Computed values

Within DFT (LDA), the (110) orthorhombic antimony thiophosphate surface (C2221) (10.9 Å thick film) (remark: doubtful: it includes the strain energy of another functional's geometry) is found to have a surface energy of -0.1 J/m².
the (110) cubic ZrNbMn2 surface (Fm-3m) (6.5 Å thick film) was studied in SevenNet-l3i5 (machine-learned potential), where its surface energy equals 1.6 J/m².
Within r²SCAN+rVV10, the (11-20) surface of HCoO2 (R-3m) (11.4 Å film) is found to have a surface energy of 2.0 J/m².
Within DFT (r2SCAN), the (001) orthorhombic lithium superoxide surface (Pbca) (3.7 Å thick film) is found to have a surface energy of 0.4 J/m².
Within HSE03, the (110) tetragonal NiAu3 surface (P4/mmm) (4.1 Å thick film) (remark: doubtful: it includes the strain energy of another functional's geometry) is found to have a surface energy of 0.8 J/m².
The (100) surface of Pu2Rh2In (P4/mbm) (7.4 Å film) was studied in MACE-MPA-0 (machine-learned potential), where its surface energy equals 1.2 J/m².
Within EAM (force field), the (100) orthorhombic ZrAu3 surface (Pmmn) (9.6 Å thick film) is found to have a surface energy of 1.0 J/m².
the (110) cubic Pd2AuZn surface (Fm-3m) (11.0 Å thick film) was studied in WC (remark: doubtful: it includes the strain energy of another functional's geometry), where its surface energy equals 1.6 J/m².
Within r²SCAN+rVV10, the (110) surface of Ti3NbRu4 (P4/mmm) (10.8 Å film) is found to have a surface energy of 2.9 J/m².
the (100) orthorhombic GaAlNAs surface (Pmn21) (3.5 Å thick film) was studied in DFT-PBEsol, where its surface energy equals 0.7 J/m².
the (10-11) trigonal Sn3As2S6 surface (P-3) (13.2 Å thick film) was studied in r²SCAN+SOC (remark: doubtful: it includes the strain energy of another functional's geometry), where its surface energy equals 0.0 J/m².
the (010) orthorhombic HfMoN2 surface (Pnma) (6.0 Å thick film) was studied in rev-vdW-DF2 (remark: doubtful: it includes the strain energy of another functional's geometry), where its surface energy equals 2.6 J/m².
Within DFT-PBEsol, the (001) monoclinic SrTcO3 surface (C2/m) (12.3 Å thick film) is found to have a surface energy of 1.1 J/m².
the (110) tetragonal ordered RhIn0.2Al0.8 surface (P4/mmm) (8.4 Å thick film) was studied in PET-OMat-S (machine-learned potential), where its surface energy equals 1.6 J/m².
Within SevenNet-l3i5 (machine-learned potential), the (100) surface of β-PtO2 (Pnnm) (13.4 Å film) is found to have a surface energy of 1.3 J/m².
the (11-20) rhombohedral tin carbide surface (R-3m) (3.5 Å thick film) was studied in DFT (LDA), where its surface energy equals 0.9 J/m².
the (11-20) rhombohedral AgCu surface (R-3m) (5.5 Å thick film) was studied in DFT (r2SCAN), where its surface energy equals 1.2 J/m².
the (0001) hexagonal CoAl3 surface (P63/mmc) (3.7 Å thick film) was studied in DFT (r2SCAN), where its surface energy equals 1.8 J/m².
Within r²SCAN+SOC, the (110) surface of SrAu3Sn2 (C2/m) (9.2 Å film) (remark: doubtful: it includes the strain energy of another functional's geometry) is found to have a surface energy of 0.6 J/m².
Within PET-OMat-S (machine-learned potential), the (001) surface of Ta2NbW3Mo6 (Immm) (6.7 Å film) is found to have a surface energy of 2.9 J/m².
Within optB88-vdW, the (010) monoclinic zirconium ditelluride surface (C2/m) (11.6 Å thick film) (remark: doubtful: it includes the strain energy of another functional's geometry) is found to have a surface energy of 0.9 J/m².
Within DFT-PBEsol, the (010) surface of Au4CuGa (Cmmm) (5.4 Å film) is found to have a surface energy of 1.0 J/m².
the (010) orthorhombic ScZr4In surface (Cmmm) (21.2 Å thick film) was studied in WC (remark: doubtful: it includes the strain energy of another functional's geometry), where its surface energy equals 2.0 J/m².
Within PET-OMat-S (machine-learned potential), the (11-20) surface of BaLaAu2Sn2 (P-3m1) (9.6 Å film) is found to have a surface energy of 0.7 J/m².